Simulation summary

* magnesium-doped InAlP2 (P-4m2) containing 3.4×10²⁰ cm⁻³ of substitutional Mg_In (3.12% of that sublattice), ordered alloy, periodic array of neutral dopants, at the undoped r2SCAN lattice, no spin-orbit coupling: LAK on r²SCAN geometries (remark: the same calculation in HSE06 missed its lab check) optical effective mass of holes m*_opt 0.663 m0, unscreened plasma energy ħω_p 0.841 eV
* AlP (F-43m) with 6.25% of the Al atoms replaced by Mg (1.5×10²¹ cm⁻³), periodic array of neutral dopants, at the undoped r2SCAN lattice, no spin-orbit coupling: r2SCAN meta-GGA (remark: the same calculation in HSE06 missed its lab check) optical effective mass of holes m*_opt 0.735 m0, unscreened plasma energy ħω_p 1.69 eV
* GaAlAs2 (P-4m2) with Cd on 12.5% of the Ga sites (1.4×10²¹ cm⁻³), ordered alloy, periodic array of neutral dopants, at the undoped r2SCAN lattice, no spin-orbit coupling: LAK on r²SCAN geometries (remark: the same calculation in HSE06 missed its lab check; the mass is rough, as the band is strongly mixed) optical effective mass of holes m*_opt 0.564 m0, unscreened plasma energy ħω_p 1.83 eV
* B-substituted 3C-SiC (F-43m, 1.56% of the Si sublattice, dopant concentration 7.6×10²⁰ cm⁻³), periodic array of neutral dopants, at the undoped r2SCAN lattice, no spin-orbit coupling: LAK on r²SCAN geometries (remark: the same calculation in HSE06 missed its lab check) optical effective mass of holes m*_opt 0.719 m0, unscreened plasma energy ħω_p 1.20 eV
* SiGe (F-43m) at a substitutional V doping level of 7.3×10²⁰ cm⁻³ (Ge-site dopant fraction x = 3.12%), ordered alloy, periodic array of neutral dopants, at the undoped r2SCAN lattice, no spin-orbit coupling: LAK on r²SCAN geometries (remark: the same calculation in HSE06 missed its lab check; the mass is rough, as the band is strongly mixed) optical effective mass of holes m*_opt 0.481 m0, unscreened plasma energy ħω_p 1.45 eV
* GaP (F-43m) at a substitutional Mg doping level of 3.9×10²⁰ cm⁻³ (Ga-site dopant fraction x = 1.56%), periodic array of neutral dopants, at the undoped r2SCAN lattice, no spin-orbit coupling: TASK on r²SCAN geometries (remark: the same calculation in HSE06 missed its lab check) optical effective mass of holes m*_opt 0.448 m0, unscreened plasma energy ħω_p 1.09 eV